At the DFT (r2SCAN) level, an O atom (bonded to 1 In, 1 Ga and 1 Zn; 3.94 Å from the defect) at an O vacancy holding one H (charge +1; as H on metal; the missing O was bonded to 1 In, 2 Ga and 1 Zn; nearest metals Ga at 1.9 Å, Ga at 2.2 Å, In at 2.3 Å, Zn at 2.5 Å and Ga at 3.0 Å) in low-density amorphous InGaZnO4 (4.75 g/cm³) (remark: not checked against measurements; a learned potential made the glass; without the cell's charged background, about 0.2 eV higher per unit of positive charge; with the core hole its sign may differ) shows an initial-state O 1s core-level shift (CLS) from the mean O binding energy in the defect-free film of -0.07 eV and an O 1s binding energy shift without final-state effects, relative to the same atom in the absence of the defect of 0.05 eV.